r²SCAN+rVV10 gives Pm-3n Mo3Si (110) on Pm-3m ThTe (110) an ideal work of separation of 3.09 J/m², a closest atomic contact across the interface of 2.74 Å and a contact potential difference Φ(Mo3Si) − Φ(ThTe) of 1.54 eV.
r²SCAN+rVV10 gives the CuAu (101)/Si3N4 (0001) (α-silicon nitride type) interface (remark: this method failed its lab check) an ideal work of separation of 0.76 J/m², an adhesion work (no more than twice the surface energy of the metal) of 0.76 J/m² and a contact angle of 118 °.
r²SCAN+rVV10 predicts that P-3m1 Ti2O (10-10) on P4_2/mmc PtS (110) (remark: this method failed a lab check: work of separation) has an ideal work of separation of 4.37 J/m².
r²SCAN+rVV10 gives the Au (111)/HfO2 (−111) (baddeleyite type) interface (remark: this method failed a lab check: a work of adhesion's change between two substrates) an ideal work of separation of 0.77 J/m², an adhesion work (no more than twice the surface energy of the metal) of 0.77 J/m² and a contact angle of 112 °.